Simulation summary

| Crystal | Space group | Case | Method | Remark | Result |
|---|---|---|---|---|---|
| MgZn3O4 | No. 25 | +1.6% [100] uniaxial strain | DFT-PBE | - | longest Zn–X distance (X = first-shell neighbor) 2.012 Å; avg. transverse strain εT -0.574 % |
| MgCdZn2O4 | No. 6 | +3% equibiaxial strain in (100) | DFT-PBE | - | longest Zn–X distance (X = first-shell neighbor) 2.035 Å; εzz (z normal to the (100) plane) -4.880 % |
| Cd2ZnTe3 | Imm2 | -3% biaxial strain in the (010) plane | DFT-PBEsol | - | longest Zn–X distance (X = first-shell neighbor) 2.615 Å; εzz (z normal to the (010) plane) 2.833 % |
| BeCd4Zn3Te8 | No. 6 | +1% equibiaxial strain in (100) | DFT (LDA) | - | longest Zn–X distance (X = first-shell neighbor) 2.654 Å; εzz (z normal to the (100) plane) -0.882 % |
| MgHgZnTe3 | No. 44 | -1% [010] uniaxial strain | DFT-PBEsol | - | longest Zn–X distance (X = first-shell neighbor) 2.652 Å; avg. transverse strain εT 0.329 % |
| CaCdZn2O4 | No. 38 | - | DFT-PBEsol | - | longest Zn–X distance (X = first-shell neighbor) 2.013 Å |
| α-zinc sulfate | - | -2% equibiaxial strain in (100) | DFT-PBE | - | longest Zn–X distance (X = first-shell neighbor) 2.287 Å; εzz (z normal to the (100) plane) 1.354 % |
| Mg2Zn2TeSe3 | No. 42 | - | DFT-PBE | - | longest Zn–X distance (X = first-shell neighbor) 2.655 Å |
| Cu2ZnSnS3Se | No. 1 | +3.6% [010] uniaxial strain | DFT-r2SCAN | - | longest Zn–X distance (X = first-shell neighbor) 2.455 Å; avg. transverse strain εT -1.343 % |
| Sn5ZnO6 | No. 25 | -2% [010] uniaxial strain | r2SCAN+D3(BJ) | - | longest Zn–X distance (X = first-shell neighbor) 2.004 Å; avg. transverse strain εT 0.992 % |
| MgZnO2 | Cm | +2% uniaxial strain along [100] | DFT-PBE | - | longest Zn–X distance (X = first-shell neighbor) 2.024 Å; avg. transverse strain εT -0.642 % |
| MgZn4O5 | No. 8 | -3.6% equibiaxial strain in (100) | DFT-PBE | - | longest Zn–X distance (X = first-shell neighbor) 1.994 Å; εzz (z normal to the (100) plane) 3.837 % |
| Be3ZnO4 | No. 38 | +1.5% [010] uniaxial strain | DFT-PBE | - | longest Zn–X distance (X = first-shell neighbor) 1.971 Å; avg. transverse strain εT -0.315 % |
| MnNiZn2Te4 | No. 25 | +1% equibiaxial strain in (001) | DFT-PBE | doubtful | longest Zn–X distance (X = first-shell neighbor) 2.689 Å; εzz (z normal to the (001) plane) -1.273 % |
| MgZnSnO4 | No. 74 | - | DFT-PBEsol | - | longest Zn–X distance (X = first-shell neighbor) 2.178 Å |
| ZnCl2 | Pna21 | -0.8% uniaxial strain along [010] | DFT-PBEsol | - | longest Zn–X distance (X = first-shell neighbor) 2.272 Å; avg. transverse strain εT 0.163 % |
| CdHg2Zn2Te5 | Imm2 | +2.25% uniaxial strain along [100] | DFT-PBEsol | - | longest Zn–X distance (X = first-shell neighbor) 2.680 Å; avg. transverse strain εT -0.725 % |
| ZnSiO3 | C2/m | +1% uniaxial strain along [010] | DFT-PBE | - | longest Zn–X distance (X = first-shell neighbor) 2.034 Å; avg. transverse strain εT -0.197 % |
| Cd3ZnSe4 | No. 6 | +1.6% [100] uniaxial strain | DFT-r2SCAN | - | longest Zn–X distance (X = first-shell neighbor) 2.517 Å; avg. transverse strain εT -0.482 % |
| ZnMnTe2 | No. 47 | - | DFT-PBEsol | - | longest Zn–X distance (X = first-shell neighbor) 2.836 Å |
| K4ZnP2 | No. 20 | +1.5% equibiaxial strain in (001) | DFT-r2SCAN | - | longest Zn–X distance (X = first-shell neighbor) 2.191 Å; εzz (z normal to the (001) plane) -0.957 % |
| Mg6ZnO7 | C2/m | -0.5% biaxial strain in the (100) plane | DFT-PBEsol | - | longest Zn–X distance (X = first-shell neighbor) 2.135 Å; εzz (z normal to the (100) plane) 0.232 % |
| Hg2Zn3SeTe4 | No. 44 | +3% equibiaxial strain in (001) | DFT (LDA) | - | longest Zn–X distance (X = first-shell neighbor) 2.636 Å; εzz (z normal to the (001) plane) -4.003 % |
| ZnSnPAs | No. 24 | -2% equibiaxial strain in (001) | DFT-PBE | - | longest Zn–X distance (X = first-shell neighbor) 2.477 Å; εzz (z normal to the (001) plane) 1.867 % |
| ZnAl2ZrN4 | Pm | at 6 GPa | DFT-PBEsol | - | longest Zn–X distance (X = first-shell neighbor) 2.008 Å; relative volume variation -3.223 % |
| gamma-Zn3P2O8 | - | +1% [010] uniaxial strain | DFT-PBEsol | - | longest Zn–X distance (X = first-shell neighbor) 2.248 Å; avg. transverse strain εT -0.322 % |
| Cd3ZnSSe3 | No. 8 | +3% equibiaxial strain in (001) | DFT-PBEsol | - | longest Zn–X distance (X = first-shell neighbor) 2.487 Å; εzz (z normal to the (001) plane) -3.527 % |
| orthorhombic ZnSiN2 | Pna21 | at 10 GPa | DFT-r2SCAN | - | longest Zn–X distance (X = first-shell neighbor) 2.018 Å; relative volume variation -4.156 % |
| SnZnO2 | No. 6 | pressure: 16 GPa | r2SCAN+D3(BJ) | - | longest Zn–X distance (X = first-shell neighbor) 2.049 Å; relative volume variation -15.86 % |
| zinc germanium nitride (ZnGeN2) | No. 14 | +0.75% equibiaxial strain in (001) | DFT-PBEsol | - | longest Zn–X distance (X = first-shell neighbor) 2.074 Å; εzz (z normal to the (001) plane) -0.535 % |
| ZnGeO2 | No. 12 | pressure: 1.5 GPa | rev-vdW-DF2 | - | longest Zn–X distance (X = first-shell neighbor) 2.235 Å; relative volume variation -1.946 % |
| sanmartinite (zinc tungstate) | - | -1.5% [100] uniaxial strain | DFT-PBEsol | - | longest Zn–X distance (X = first-shell neighbor) 2.181 Å; avg. transverse strain εT 0.492 % |